V_O–Cl complex near the o-HfO2(100)/a-SiO2 interface, 0.7 Å into the orthorhombic HfO2 from interface 1 | HSE (remark: one site in one model; shallow levels aren't counted) | favored charge state at EF = EV of orthorhombic HfO2: 1 e | stable charge q for EF at the CBM of orthorhombic HfO2: -1 e